Computed values

addition MoOCl3(g) + Si2H6(g) → Mo(SiH3O)(SiH3)Cl3(g); ωB97X-D3(BJ) (ωB97X-V for some structures); activation entropy at 298 K and 1 bar (from separated reactants, doublet path) -188.2 J/(mol K); zero-point contribution to the activation enthalpy (from separated reactants, doublet path) 7.8 kJ/mol
pristine (-111) facet of m-HfO2, surface O atom (bonded to 2 Hf, and to Si of the adsorbate; 0.1 Å above the adsorbate-free surface's top heavy atom) beside reacted SiMeCl3 (split into CH3Cl2Si (on Hf and O) and Cl (on Hf)), θ = 0.76 nm⁻²; r²SCAN on r²SCAN+rVV10 geometries (remark: other products may be lower); Bader charge of O (ground state) -1.51 e; Bader charge of O (with the core hole, counting its charge) -0.89 e
bixbyite yttrium(III) oxide, nickel replacing yttrium, charge -2, spin 1/2, on the Y site with 6 O at a mean 2.28 Å, about C1 symmetry, nucleus: Y with 6 O at 2.21 to 2.35 Å, 3.21 Å from the atom with the most spin; r²SCAN on HSE06 geometries (remark: hardly checked against measurements for such a metal; the isotropic part lacks core polarization); isotropic ⁸⁹Y hyperfine coupling a 2.62 MHz; axial ⁸⁹Y hyperfine coupling b (A∥ = a + 2b) 0.47 MHz
a-InGaZnO4 (cooling rate 3 K/ps), O atom (bonded to 1 In and 2 Ga; 2.62 Å from the defect) at an O vacancy with one H 2.9 Å away (charge -1; as H on metal; the missing O was bonded to 3 In; the metals nearest to the vacant site are In at 1.9 Å, In at 1.9 Å, In at 2.0 Å, Zn at 2.9 Å and Ga at 3.5 Å); HSE06 on r²SCAN geometries (remark: such values missed their lab check; a learned potential made the glass; metals trap two of the electrons, and in HSE06 such forms are almost never as stable as charge +1; includes a lasting rearrangement of the glass); quadrupole coupling C_Q of ¹⁷O 5.54 MHz
Rh substituting for one Ir atom at a depth of 0.8 Å in Si-terminated IrSi(011), unit cell with b < a < c; rev-vdW-DF2 (remark: this method missed its lab check on pure metals); substitution energy (Rh taken from solid Rh, Ir returned to solid Ir) -0.38 eV; segregation energy (from the like site 3.5 Å deep, negative if this site is favored) -0.01 eV
reaction Mo(PhMe)2* + O* → Mo(PhMe)* + cyclo[C(CH3)(O)CHCHCHCHCH]* on Mo(110) precovered with 9.1 O per nm², A = 1.75 nm²; RPBE//rev-vdW-DF2 (remark: includes a transfer of charge that depends on the cell, and is probably overstated; the path may rise further; only an estimate, as no saddle converged); activation barrier from the separately adsorbed reactants 3.35 eV
α-cristobalite SiO2(101) surface with 4.9 single silanol groups per nm², Cl atom (in CH3AlClO3; bonded to Al; accepting an H bond from O) of the adsorbed product of the step O-AlMeCl* + O3 → O-AlCl(CH2-OOOH)* (earlier: AlMe2Cl monomer binds at O-H and loses Me as CH4), θ = 0.61 nm⁻²; HSE06 ΔSCF on r²SCAN+rVV10 geometries (remark: its lab check passed, but had no case like this; the product may have lower forms); core-level Cl 2p3/2 binding energy (from the vacuum level of the adsorbate-free surface, calibrated to one measured line) 204.91 eV
an O vacancy with added N near the interface of amorphous HfO2 on amorphous SiO2, 1.5 Å into the amorphous SiO2 from interface 1; DFT-r2SCAN (remark: one site in one model; a metastable level in HSE06; the same calculation in HSE06 missed its lab check); transition level above valence band of amorphous HfO2 (+1/0) 1.07 eV; transition level above valence band of amorphous HfO2 (0/-1) 0.92 eV
hexagonal IrAl3 (space group P63/mmc, #194), cleavage fracture on (0001) planes, Na3As-type, cut containing steps, periodic in a 8.53 × 8.53 Å cell (angle 60°); PBEsol on rescaled r²SCAN geometries (remark: not checked against measurements; may depend on the slab's thickness); relaxed work of separation (both faces together, for the lowest structure found in r2SCAN) 2.87 J/m²
transition state for F diffusion into Si-terminated ZrSi2(021), axes c < a < b, the most weakly bound atom of an adsorbed layer of 4.9 F atoms/nm² (3 per cell), with the others left on the surface, between its most stable site up to 2.58 Å deep and that 2.58 to 5.16 Å deep; rev-vdW-DF2 (remark: the saddle leads to a state with another adatom moved); largest displacement of a host atom (in the cell, from all its F atoms together) 0.69 Å; strain energy of the host lattice (in the cell, from all its F atoms together) 1.89 eV
Sc in place of Cu at a Σ5 symmetric tilt grain boundary in FCC Cu (boundary plane (210), tilt axis [001]), GB coverage of one Sc atom per 0.14 nm², uniaxial strain along the GB normal at 0 K with no lateral strain, 30-site bicrystal supercell, shortest dimension 3.6 Å, 12 Å between GBs, zero strain at the solute-free bicrystal length, positive in tension; RPBE (remark: a rearranged structure's, as it has already given way in part); normal stress (at 12% strain) 8.1 GPa; normal stress (at 15% strain) 9.0 GPa; normal stress (at 18% strain) 10.0 GPa; normal stress (at 21% strain) 10.5 GPa; normal stress (at 22.5% strain) 10.6 GPa; normal stress (at 23.25% strain) 10.5 GPa
one zirconium atom on an unsupported 1T-PtS2 monolayer with two sulfur vacancies, one on each side, at the closest possible distance; HSE06+rVV10 on r²SCAN+rVV10 geometries (remark: the same calculation in r2SCAN+rVV10 missed its lab check; the empty opening is metastable; a lower state that displaces an atom of the sheet isn't counted); binding energy (at its deepest site, against the free atom, positive if bound) 7.79 eV; energy relative to an adatom on the pristine sheet (at its deepest site) -1.93 eV
uncovered (110) surface of SnO2 with the rutile structure, ordered monolayer of the phosphonic acid C11H25O4P (R-PO(OH)2 → RPO3H* + H*, R = 11-hydroxyundecyl, H* on a surface anion), molecular coverage 3.11 nm⁻², 2 per periodic cell; rev-vdW-DF2 (remark: this kind of calculation missed its lab check; sensitive to the slab's thickness; such tilts were far too large; a proton has passed between the heads, so the equation gives their average form); mean tilt of the tails from the surface normal 57 degrees
3C-carborundum, magnesium replacing carbon, charge state 0, off-center Mg resembling a vacancy-interstitial pair, defect density 1e20 cm⁻³; HSE06 (partly with r²SCAN force constants) + T-matrix and Boltzmann transport (remark: the same calculation in r2SCAN missed its lab check; from a small supercell, whose images affect the defect strongly); mean phonon-defect scattering rate (2 THz) 0.76 ns⁻¹; mean phonon-defect scattering rate (3 THz) 5.5 ns⁻¹; mean phonon-defect scattering rate (4 THz) 34 ns⁻¹; mean phonon-defect scattering rate (6 THz) 290 ns⁻¹; mean phonon-defect scattering rate (8 THz) 230 ns⁻¹; mean phonon-defect scattering rate (12 THz) 220 ns⁻¹
cubic Mg3CdTe4 (space group P-43m, #215), oxygen interstitial defect, ordered structure, atoms exchanged with the bulk elements; DFT-HSE06 (remark: a lower state may be missing; not checked against measurements); formation energy with Fermi level in mid gap -0.95 eV; most stable charge with Fermi level in mid gap 0.00 e; formation energy with Fermi level at valence band top (charge +1) -1.11 eV; formation energy with Fermi level at valence band top (charge 0) -0.95 eV; formation energy with Fermi level at valence band top (charge -2) 1.84 eV
amorphous In-Ga-Zn-O (In:Ga:Zn = 2:3:1), O atom (neighbours Ga at 1.82 Å (which has 3 O), Zn at 1.97 Å (4 O), In at 2.26 Å (6 O); 1.74 Å from the defect) at an O vacancy (charge 0; the missing O was bonded to 1 In, 1 Ga and 1 Zn; nearest metals Ga at 1.4 Å, Zn at 2.0 Å, In at 2.0 Å, In at 3.3 Å and Zn at 3.4 Å), spectral broadening 1 eV, measured ZnO peak used as the energy calibration standard; r²SCAN with half a core hole (remark: such values missed their lab check; a learned potential made the glass); onset of the O K-edge absorption (where the cross-section reaches 0.25 Mb) 531.28 eV; centroid of the O K-edge absorption (over 528 to 548 eV) 538.54 eV; peak energy of the O K-edge absorption (1st of 5 peaks) 532.7 eV; peak energy of the O K-edge absorption (2nd of 5 peaks) 534.0 eV; peak energy of the O K-edge absorption (3rd of 5 peaks) 535.9 eV; peak energy of the O K-edge absorption (4th of 5 peaks) 540.8 eV
clean (100)-oriented MgO surface, surface Mg atom (bonded to 5 O, and to N of the adsorbate; 0.2 Å above the adsorbate-free surface's top heavy atom; one of 3 alike) beside intact adsorbed Zr(NMe2)4, θ = 0.71 nm⁻²; HSE06 ΔSCF on r²SCAN+rVV10 geometries (remark: its lab check passed, but had no case like this); core-level Mg 2p3/2 binding-energy shift (relative to the substrate's own line) 0.41 eV
hydroxylated (0001) surface of α-Al2O3 with a bridging OH density of 15.3 nm⁻², C atom (in a molecule with no bond to the surface; bonded to 3 H and C) of intact adsorbed BuOH, θ = 0.73 nm⁻²; r²SCAN+rVV10; shortest bond length C-H 1.09 Å; longest bond length C-H 1.10 Å; bond length C-C 1.52 Å; height above the adsorbate-free surface's top heavy atom 3.3 Å
initially bare monoclinic ZrO2(-111), then modified (O replaced by 2 F: 6.8 per nm²), recoil ejection of ZrF from the surface, kick along the outward normal to the group ZrF as a whole with ligands that it shared with its neighbours, which has 4 Zr-O, 3 Zr-F and 1 F-Zr bonds to the surface and whose Zr lies 2.95 Å below the highest atom, 1.33 nm² cell at 0 K, one trajectory after a recoil of 14.21 eV; r²SCAN molecular dynamics (remark: may be off, as the trajectory didn't conserve energy well); gain in potential energy (at 107.62 fs) 8.04 eV; gain in potential energy (at 136.34 fs) 8.74 eV; gain in potential energy (at 175.34 fs) 9.56 eV; gain in potential energy (at 217.34 fs) 9.55 eV; gain in potential energy (at 253.34 fs) 9.72 eV
bare InP(110), etch step CH3Cl(g) → CH3 (on 1 P) + Cl (on 1 In) (CH3Cl breaking its C-Cl bond), 1.47 nm² cell; ωB97M-V//r²SCAN+rVV10 (remark: not checked against measurements); activation barrier (from the adsorbed state) 0.81 eV; transition-state energy (relative to the separated reactants) 0.20 eV; reverse barrier 2.01 eV
bare Ge(100), with buckled dimers (p(2×2)), F atom (bonded to W, and to Ge of the surface) of intact adsorbed WF6, coverage 0.78 per nm²; r²SCAN ΔSCF on r²SCAN+rVV10 geometries (remark: its lab check passed, but had no case like this; partly dissociated, with a bond stretched by over 18%); core-level F 1s binding energy (from the vacuum level of the adsorbate-free surface, calibrated to one measured line) 689.44 eV
gaseous SiCl(OH), name: chloro(hydroxo)silicon; G0W0@ωB97X-D3(BJ)//ωB97X-D3(BJ) (remark: not checked against measurements); binding energy of occupied level 7 (counted from the highest, with levels of like energy grouped) 25.1 eV; binding energy of occupied level 8 (counted from the highest, with levels of like energy grouped) 32.2 eV
gas-phase silylation Co(Me-amd)2 + Si2H6 → Co(Me-amd)(SiH3) + SiH3N(C(CH3)(NCH3))(CH3), Me-amd: N,N'-dimethylacetamidinate; ωB97M-V//ωB97X-D3(BJ); Eckart tunneling factor at the highest transition state (100 °C) 1; Eckart tunneling factor at the highest transition state (200 °C) 1; Eckart tunneling factor at the highest transition state (300 °C) 1; Eckart tunneling factor at the highest transition state (400 °C) 1
bare NiSi(010), in the setting Pnma, whose b is the shortest axis, Co atom (bonded to H and 6 C, and to 2 Si of the surface) of intact adsorbed CoCp2, coverage 0.89 per nm²; r²SCAN ΔSCF on r²SCAN+rVV10 geometries (remark: not checked against measurements; the thin slab distorts; the surface is metastable, as it has a lower form; partly dissociated, with a bond stretched by over 18%; a bond of the surface opens; less sure for a transition metal in a compound); core-level Co 2p3/2 binding-energy shift (relative to Co bonded to 7 C in gaseous CoCp(CO)2, after adding the adsorbate-free surface's work function) -3.07 eV; initial-state part of the Co 2p3/2 shift (relative to Co bonded to 7 C in gaseous CoCp(CO)2, after adding the adsorbate-free surface's work function) 0.13 eV; final-state (screening) part of the Co 2p3/2 shift (relative to Co bonded to 7 C in gaseous CoCp(CO)2, after adding the adsorbate-free surface's work function) -3.20 eV
clean Au(111), ordered monolayer of the alcohol C4H10O (R-OH → RO* + ½ H2, R = butyl), molecular coverage 5.49 nm⁻², 2 per periodic cell; rev-vdW-DF2 (remark: this kind of calculation missed its lab check; such changes were mostly too negative; without the herringbone reconstruction); change in work function on coating -0.73 eV
reaction Cu(hfac)2* → Cu(hfac)* + hfac* on Al/Cu-terminated θ-CuAl2(101), hfac: hexafluoroacetylacetonate; RPBE//rev-vdW-DF2 (remark: a bond is so stretched that an adsorbate may be little more than its pieces; the program warned about an electronic state; it probably has a faster way to split; no saddle was found on the path; further bonds break past the saddle); energy of the proposed path's top above the adsorbed reactant 0.19 eV
cubic Al8SbAs7 (space group F-43m, #216), iridium replacing aluminum, ordered alloy, 16e site, first shell of 3 As and 1 Sb atoms, mean neighbour distance 2.49 Å; DFT-HSE06; emission width at 300 K (electron capture at charge +1) 0.26 eV
cubic carbon (C) (space group Fd-3m, #227), tungsten on a lattice site, total magnetic moment 1 μB for q = +1 and 2 μB for q = 0; HISS (remark: such values missed their lab check); emission width at 0 K (electron capture at charge +1) 0.20 eV; emission width at 0 K (hole capture at charge 0) 0.16 eV
fluorinated bixbyite In2O3(111), with 3.4 bridging F per nm², Mo atom (in F5Mo; bonded to 5 F, and to O of the surface) of reacted MoF6 (split into F5MoO (with O from the slab, on In) and F (on In)), coverage 0.56 per nm²; r²SCAN ΔSCF on r²SCAN+rVV10 geometries (remark: its lab check passed, but had no case like this; its calibration, in a metal, may not carry over; other products may be lower; less sure, as electrons probably drifted into a level that the hole pulls down; functionals disagree widely; less sure for a transition metal in a compound); core-level Mo 3d5/2 binding energy (from the vacuum level of the adsorbate-free surface, calibrated to one measured line) 239.44 eV
clean Ir(111), band of the antisymmetric C-H stretch of CH3 bonded to N (the 3rd highest in wavenumber of 3 such; 3 modes per cell) at the reacting site after the step Hf(NMe2)4 → Hf(NMe2)3* + NMe2*, simulation cell of 1.0 nm²; DFT-PBEsol (remark: not checked against measurements; the product may have lower forms); infrared intensity (per cell, field normal to the surface) 16 km/mol
amorphous In-Ga-Zn oxide (In:Ga:Zn = 3:2:1), H atom (of a hydroxyl; nearest O at 0.969 and 2.38 Å; its O has In at 2.21 Å (which has 6 O), In at 2.22 Å (5 O), In at 2.55 Å (4 O)) at interstitial H (charge -1; as a hydroxyl; nearest metals In at 2.6 Å, Ga at 2.6 Å, In at 2.6 Å, In at 2.6 Å and Ga at 2.9 Å); HSE06 on r²SCAN geometries (remark: such values missed their lab check, which had only other elements; a learned potential made the glass; it may ionize in a larger cell; metals trap two of the electrons, and in HSE06 such forms are almost never as stable as charge +1); quadrupole coupling C_Q of ²H 0.293 MHz; field-gradient asymmetry η 0.03
6-cation-layer (0001) free-standing slab of La2O3 in the hexagonal P-3m1 phase, indexed on a 3.9 × 3.9 × 6.1 Å cell, 2×2 cell, bare, doped with 1 Si for La and 1 N for O per 53 Å² cell, dopants in the outermost cation layer; one-shot HSE06 on r²SCAN+rVV10 orbitals and geometries (remark: not checked against measurements; includes a lasting rearrangement of the host); solution energy (taking up α-cristobalite and NH3 and giving off hexagonal La2O3 and H2O) 1.311 eV per Si